When PdCoHf2 (Amm2) is calculated with PET-OMat-S (machine-learned potential), the elastic-constant Debye temperature T_D is 224.6 K.

We ran WC on Ni2Cu2RhTi (P-4m2) (superlattice with a 2 + 2 repeat) and found that its volume per atom is 12.0 Å³ per atom.

We ran PBEsol+DMFT on MgNbFeCo (P4/mmm) (2 + 2 superlattice) and found that its highest long-lived on-site d-electron moment in the paramagnetic (PM) phase is 0.202 μ_B, its maximum equal-time d-shell moment is 1.747 μ_B and its m*/m_band is 1.426.

We ran HSE on Lu2La2Si2O (I4/mmm) and found that its enthalpy of formation is -1.43 eV per atom.